Crystal, Space group, Case, Theory, Remark, Result
SnHfS4, P3m1, "chlorine at the sulfur position (site 3 of 4), on 1 of 16 sublattice sites", r2SCAN, doubtful: it includes the strain energy of another functional's geometry, substitution energy 0.07 eV
erlichmanite (osmium disulfide), -, "chlorine at the sulfur position, on 1 of 32 sublattice sites", MACE-MPA-0 (machine-learned potential), -, substitution energy 0.97 eV
α-WB, I41/amd, "(110) surface, 5.5 Å film", LDA, -, average DOS within approximately ±0.4 eV of the Fermi level 0.449 states/eV per atom
(001) NbNiO4 surface, P2/c, slab thickness = 7.5 Å, r2SCAN, -, CBM depth below vacuum 6.85 eV
Ge5Si, P3m1, "(11-20) surface, 8.1 Å film, hydrogen-capped", RPBE, -, CBM depth below vacuum 3.36 eV
TaTiSi4, Amm2, "neutral silicon vacancy (site 3 of 4), 30-atom supercell", r2SCAN+rVV10, -, average DOS within approximately ±0.4 eV of the Fermi level 0.297 states/eV per atom
ordered MoSe1.75S0.25, R3m, "freestanding sheet, 1L", LDA, -, calculated smallest direct gap 1.502 eV
ordered W0.5Mo0.5Si2, C2/m, "neutral silicon on the tungsten site, relative to the pure elements, supercell of 36 atoms", PET-OMat-S (machine-learned potential), -, formation energy 4.40 eV
(111) L12 GaFe3 surface, -, slab thickness = 4.2 Å, r2SCAN+rVV10, -, average DOS within approximately ±0.2 eV of the Fermi level 0.815 states/eV per atom; near-EF spin polarization -53.75 %; largest local magnetic moment (spin contribution) 2.783 Bohr magnetons
ordered Hg0.5Zn0.5S0.5Se0.5, R3m, "neutral sulfur vacancy, relative to the pure elements, supercell of 28 atoms", SevenNet-0 (machine-learned potential), -, formation energy 1.23 eV
Ti2HfN3, P-3m1, "boron at the nitrogen position (next to 3 Hf and 3 Ti), on 1 of 12 sublattice sites", PBE, -, lattice constant a 3.109 Å; unit-cell parameter c 7.521 Å; average nearest-neighbor distance at the 6-coordinate dopant site 2.213 Å; volume change per atom 1.451 %
W2SSe3, C2/m, "sheet, 1 layer", r2SCAN+D3(BJ), -, cleaving energy 0.45 J/m2